Crystal & Space group & Case & Method & Remark & WF [eV] & observed \\
\hline
(110)-oriented HfMnIrRh surface & F-43m & 8.9 Å thick & HISS & - & 4.17 & - \\
ZnAl3 & - & (110) film, about 8 Å thick ({100} on the underlying cubic axes), with Cd for the outermost Al & HSE06 & - & 4.20 & - \\
(10-10)-oriented Mg6ZnIn2 surface & P-62m & 21.0 Å thick & PBEsol & - & 3.88 & - \\
(100)-oriented LaTiAlGe2 surface & I-4m2 & 8.1 Å thick & LDA & - & 4.05 & - \\
VPtSe3Te & - & iodine incorporated on the selenium sublattice (site 3 of 3) in a sheet, with 8.33% iodine & r2SCAN & doubtful & 5.07 & - \\
Zr6PdSe2 & - & (10-10) film, about 13 Å thick (on the ordered crystal's own axes), with Hf for the outermost Zr & MS-B86bl & - & 3.52 & - \\
(10-10)-oriented YScIr surface & P-62m & 18.3 Å thick & PBEsol & - & 2.99 & - \\
(100)-oriented RhCo2Pt surface & I-4m2 & 5.5 Å thick & optB88-vdW & - & 4.94 & - \\
(100)-oriented Ta5Au surface & Cmmm & 3.4 Å thick & HISS & - & 3.74 & - \\
(100)-oriented TaPd3 surface & Pmmn & 4.5 Å thick & rev-vdW-DF2 & - & 5.21 & - \\
(100)-oriented Ca6GaAl surface & I4/mmm & 13.1 Å thick & vdW-DF3-opt1 & - & 3.13 & - \\
(110)-oriented ScCoPtGa surface & F-43m & 4.3 Å thick & PBEsol & - & 3.84 & - \\
Nb3Ru & - & slab cut parallel to the (010) plane, t_film ≈ 9 Å, surface ∥ parent {110}_cubic & HSE06 & - & 4.47 & - \\
(100)-oriented La2Ni2Ga surface & Cmmm & 9.8 Å thick & r2SCAN+SOC & - & 2.95 & - \\
(10-10)-oriented Y3PtIn5 surface & P-62m & 6.4 Å thick & HSEsol & - & 3.84 & - \\
(10-10)-oriented CrPdAs surface & P-62m & 5.6 Å thick & PBEsol & - & 4.56 & - \\
Mg4IrPtIn2 & P-6m2 & (11-20) surface, 11.5 Å film & HSE06 & - & 4.23 & - \\
(100)-oriented CaMg2Cu4 surface & I4/mcm & 7.7 Å thick & LDA & - & 3.61 & - \\
(110)-oriented AgCu3 surface & P4/mmm & 7.6 Å thick & r2SCAN & - & 4.37 & - \\
(111)-oriented bcc V surface & - & 7.7 Å thick & HSE06 & - & 3.91 & V (bcc, Im-3m): work function 4.3 eV (photoelectric emission) \\
WMoC & Pca21 & (100) surface, 9.0 Å film & r2SCAN & - & 4.29 & - \\
Ti2TaMo3 & - & slab cut parallel to the (110) plane, ~9 Å thick, outermost Ti replaced by W & vdW-DF2 & - & 4.32 & - \\
Fe8N & I4/mmm & (101) surface, 8.3 Å film & HSE06 & - & 4.54 & - \\
(11-20)-oriented Nb3PdS6 surface & R-3 & 5.8 Å thick & r2SCAN & - & 5.40 & - \\
Fe3Ga & - & (10-10) film, about 13 Å thick & HSEsol & doubtful & 4.58 & - \\
(100)-oriented Sc4ZrN4 surface & I4/m & 10.7 Å thick & PBEsol & - & 2.60 & - \\
Sr2PdAg & - & (110) film, about 13 Å thick & HSE06 & - & 2.50 & - \\
(0001)-oriented NbIr3 surface & P63/mmc & 8.9 Å thick & rev-vdW-DF2 & - & 5.66 & - \\
Mn4GaAl & - & slab cut parallel to the (100) plane, ~8 Å slab cut parallel to the {110} planes of the tetragonal parent structure & PBEsol & doubtful & 4.86 & - \\
HfTaNb2S8 & C2/m & freestanding sheet, 2L & r2SCAN & - & 5.61 & - \\
Cr3N & P6322 & (11-20) surface, 6.9 Å film & HSE06 & - & 3.70 & - \\
RhPdAs & - & slab cut parallel to the (10-10) plane, ≈11-Å-thick layer, indices in the ordered crystal's lattice basis & HISS & - & 4.79 & - \\